DFT results

rhombohedral ordered In0.5Al0.5Sb (11-20) [R3m], 11.1 Å slab
functional: LDA
specific surface energy: 0.59 J/m2

hexagonal CrSn2 (0001) [P6_222], 5.0 Å slab
functional: PBEsol
specific surface energy: 0.59 J/m2

cubic NbFeCoSi (110) [F-43m], 6.2 Å slab
functional: MACE-MPA-0 (machine-learned potential)
specific surface energy: 1.76 J/m2

rutile VO2 [P42/mnm], (100) surface, 4.6 Å film
functional: PBE+U
remark: doubtful: it includes the strain energy of another functional's geometry
specific surface energy: 0.65 J/m2

monoclinic zinc tungsten oxide (001), 5.0 Å slab
functional: PBE
specific surface energy: 0.45 J/m2

CuFe [R-3m], (11-20) surface, 4.9 Å film
functional: PBEsol
specific surface energy: 2.27 J/m2

dhcp palladium (10-10), 4.7 Å slab
functional: EAM (force field)
specific surface energy: 1.24 J/m2
experimental value: Pd (fcc, Fm-3m): mean surface energy = 2.1 J/m²

cubic ReSTe (001) [F-43m], 10.0 Å slab
functional: PET-MAD-S 1.6 (machine-learned potential)
specific surface energy: 0.59 J/m2

YScAlN3 [P3m1], (11-20) surface, 4.8 Å film
functional: LDA
remark: doubtful: it includes the strain energy of another functional's geometry
specific surface energy: 2.78 J/m2

orthorhombic Fe3Co2Ni (010) [Cmmm], 5.8 Å slab
functional: r²SCAN+rVV10
remark: doubtful: it includes the strain energy of another functional's geometry
specific surface energy: 2.89 J/m2

monoclinic NiCu6 (100) [C2/m], 12.6 Å slab
functional: PBEsol
remark: doubtful: it includes the strain energy of another functional's geometry
specific surface energy: 1.85 J/m2

GeSiCSn [P3m1], (11-20) surface, 7.4 Å film
functional: PBEsol
specific surface energy: 0.92 J/m2

RuPtGeSi [P21], (100) surface, 9.6 Å film
functional: revPBE
remark: doubtful: it includes the strain energy of another functional's geometry
specific surface energy: 0.75 J/m2

orthorhombic nickel diantimonide (010) [Pnnm], 6.3 Å slab
functional: LDA
specific surface energy: 1.16 J/m2

NaCl-type tin(II) selenide (110), 10.5 Å slab
functional: CHGNet 0.3.0 (machine-learned potential)
specific surface energy: 0.13 J/m2

trigonal cobalt disilicide (11-20) [P-3m1], 4.2 Å slab
functional: PBE
specific surface energy: 1.39 J/m2